Computed values

Crystal	Case	Method	Result
SnCl4 + BBr3 → SnBrCl3 + BBr2Cl TS (ligand exchange, gas phase)	reaction path with spin multiplicity 1	ωB97X-D3(BJ)	Sn-Cl distance (breaking bond) 2.50 Å; Sn-Cl Mayer bond order (breaking bond) 0.60; B-Br distance (breaking bond) 2.08 Å; B-Br Mayer bond order (breaking bond) 0.87; Sn-Br distance (forming bond) 2.68 Å; Sn-Br Mayer bond order (forming bond) 0.59
transition state for the gas-phase protolysis reaction Sn(OH)2Cl2 + H2O → Sn(OH)3Cl + HCl	reaction path with spin multiplicity 1	ωB97X-D3(BJ)	Sn-Cl distance (breaking bond) 3.04 Å; Sn-Cl Mayer bond order (breaking bond) 0.28; H-O distance (breaking bond) 1.30 Å; H-O Mayer bond order (breaking bond) 0.33; Sn-O distance (forming bond) 2.03 Å; Sn-O Mayer bond order (forming bond) 0.70
gas-phase reaction SnCl3I + HI → SnCl2I2 + HCl	-	ωB97X-D3(BJ)	Sn-Cl distance (reacting bond in the first reactant) 2.28 Å; Sn-Cl Mayer bond order (reacting bond in the first reactant) 1.03; Hirshfeld charge on the Sn in the first reactant 0.49 e; H-I distance (reacting bond in the second reactant) 1.61 Å; H-I Mayer bond order (reacting bond in the second reactant) 0.99